Simulation summary

C10H4Br2N4S4 [P21/c], under an applied pressure of 4 GPa by r2SCAN+D3(BJ) => maximum first-shell H–neighbour separation r_max 1.080 Å, volume change -16.15 %